Calculated properties

a free-standing (001) film of 6 cation layers cut from antipolar orthorhombic (Pbca) Hf0.5Zr0.5O2, indexed on a 10.0 × 5.2 × 5.1 Å cell, Hf and Zr in alternate planes, at -3% biaxial strain, bare
functional: r2SCAN+rVV10
remark: not checked against measurements; it may have no barrier to the lower form; only metastable
surface stress along the cell's 5.08 Å edge (positive if tensile): 3.69 N/m
surface stress perpendicular to the cell's 5.08 Å edge (positive if tensile): 3.49 N/m
magnitude of the shear surface stress along the cell's 5.08 Å edge: 0.01 N/m